Calculated properties

p(2×2) buckled-dimer reconstruction of clean Si(100), band of the C-H stretch of CH2 bonded to C and N (the higher in wavenumber of 2 such; 2 modes per cell) at the reacting site after the step Hf(NEtMe)4 → Hf(NEtMe)3* + NEtMe*, A_cell = 1.2 nm² | rev-vdW-DF2 (remark: the product may have lower forms) | average length of the stretching bonds: 1.106 Å
α-cristobalite SiO2(101) with 4.9 single silanols per nm², band of the O-H stretch of OH bonded to Si (2 modes per cell) at the reacting site before the step O-H* + Hf(NEtMe)4 → O-Hf(NEtMe)3* + HNEtMe, 1.6 nm² cell | r²SCAN+rVV10 | average length of the stretching bonds: 0.964 Å | bond-projected interatomic force constant in Cartesian coordinates: 48.9 eV/Å²